- Y4Bi2S9 (space group C2/m): HSE06+D3 total magnetic moment per atom 0.0 Bohr magnetons per atom
- NaLi₂TaSi₄O₁₂ (space group P2₁): DFT-r2SCAN total magnetic moment per atom 0.0 Bohr magnetons per atom
- ZnTiN₂ (zinc titanium nitride) (space group Cm), (110)-oriented surface: r2SCAN+rVV10 (remark: may be polar) surface energy γ 1.6 J/m^2
- alpha-cristobalite SiO2 (space group P41212), (101) surface: DFT-r2SCAN surface energy γ 1.7 J/m^2 [observed: SiO2 (amorphous): mean surface energy = 0.27 J/m² (surface enthalpy)]